Simulation summary

## WS2, knocked-on tungsten atom, 2H polytype, 6-fold S-coordinated, 150-atom supercell at 0 K, r2SCAN+rVV10 lattice constants, recoil ~3° off a bond axis, pointing towards that neighbour, 3° from the nearest bond direction, 130° from the c axis, impact parameter 0.1 Å to the S atom 2.4 Å ahead, single trajectory at a 27.1 eV recoil
HSE06 on r²SCAN geometries results
remark: not checked against measurements
E_stored (relaxed defect configuration): 15.25 eV

## 4H-SiC(11-20), clean before adsorbing 29.8 F nm⁻², removal of one surface atom as CF4(g), 1.07 nm^2 surface supercell
rev-vdW-DF2//r²SCAN+rVV10 results
remark: not checked against measurements; a rebuilt layer, which a real surface needn't reach; an upper bound; not fully relaxed
lowest-energy removal cost among the sites examined, any ligands taken off the surface: 8.01 eV

## amorphous In-Ga-Zn-O (In:Ga:Zn = 1:1:4), O atom (bonded to 1 In, 1 Ga and 1 Zn at 1.81 to 2.20 Å), sample 5, generated by quenching, no defect introduced
LAK on r²SCAN geometries results
remark: such values missed their lab check; a learned potential made the glass
¹⁷O QCC (C_Q): 3.83 MHz

## amorphous SiO2 (4.1 OH/nm²), etch step (*O)2Si(OH)2 + HF(g) + NH3(g) → (*O)2SiF(OH) + H2O(g) + NH3(g) (HF replacing OH, with NH3 as the proton's relay), initial Si site coordination: 4 O at 1.60/1.63/1.64/1.64 Å, A_cell = 1.45 nm²
ωB97M-V//r²SCAN+rVV10 results
remark: not checked against measurements; one patch of a glass that a learned potential made; one site of one small amorphous model; the surface is metastable, as it has a lower form
ΔE_rxn (separated reactants → separated products): -0.23 eV
most favorable ΔE_r among the sites examined, with reactants and products both at infinite separation: -0.29 eV
energy change from the separated reactants to the products as adsorbed, desorption not included: -1.12 eV
desorption energy of the two gaseous products together: 0.88 eV